Calculated properties

Crystal	Symmetry	Method	Heat of formation [eV atom⁻¹]
Tl(NH3)2Cl	C2/c	r2SCAN+rVV10	-0.53
Ti5GaAl4	P4/mmm	r²SCAN	-0.46
VTe4O12	P1	r²SCAN	-1.20
LaPdSn3	I4mm	r²SCAN	-0.65
SrMg	Cmcm	r²SCAN	-0.01
Th2PCl2	P-3m1	r2SCAN+rVV10	-2.03
FeRhPd6	P4/mmm	r²SCAN	-0.04
Ti6Bi2N	P-3m1	r²SCAN	-0.59
PtBe	Pm-3m	r²SCAN	-0.77
YScTe2	Imm2	r2SCAN+rVV10	-1.42
Ho2S3 (holmium sesquisulfide)	Pnma	r²SCAN	-2.40
YRuGa4	P2_1/m	r²SCAN	-0.51
Ti3PtC2	P6_3/mmc	r²SCAN	-0.96
Ti5VC4	C2/m	r²SCAN	-0.76
Nb2Ga3Ge	C2/m	r²SCAN	-0.29
LaAuZnGa2	I-4m2	r²SCAN	-0.67
Ti3Ru4Ga	R-3m	r²SCAN	-0.78
alpha-(UO2)2(C2O4)(OH)2·2H2O	-	r2SCAN+rVV10	-1.89
Ba5Zn3	P4/mmm	r2SCAN+rVV10	-0.14
Sc6HfIn5	Immm	r²SCAN	-0.43
RbPr2CuS4	Cmcm	r2SCAN+rVV10	-1.88
Cs2NaPu3O12	R-3m	r²SCAN	-2.38
Cs3CdBr6	Cmc21	r2SCAN+rVV10	-1.49
Sc8P3OS3	R-3m	r²SCAN	-1.90
VCo2Ni5	Fmm2	r²SCAN	-0.03
NaTlMgI4	P2_1/m	r2SCAN+rVV10	-1.09
K2NaInI6	R3	r2SCAN+rVV10	-1.18
Y6Sb3AsS2	C2/m	r2SCAN+rVV10	-1.75
La2Pd4ZnSb3	P-4m2	r²SCAN	-0.95
NiMoO(PO4)2	Pnma	r2SCAN+U	-2.06
Sc2CuZn	Fm-3m	r²SCAN	-0.33
Ni3Rh2Ir2	C2/m	r²SCAN	0.02